First-principles data

PET-OMat run on Mn4VO5 [C2/m], temperature: 1200 finished: mean linear thermal expansion coefficient from 300 to 1200 K by molecular dynamics with a universal interatomic potential = 17.8 ppm/°C, α_max − α_min among the a, b and c axes (300 K to 1200 K, uMLIP-MD) = 1.5 ppm/°C